First-principles data

We ran r²SCAN on Sc at the Σ11 (113)[1-10] symmetric tilt grain boundary in fcc Ir (substituting on the most compressed Ir site, one solute atom per 0.86 nm²) (remark: this method missed its lab check) and found that its solute segregation energy, referenced to a substitutional site in bulk Ir (negative values favour segregation) is 0.05 eV.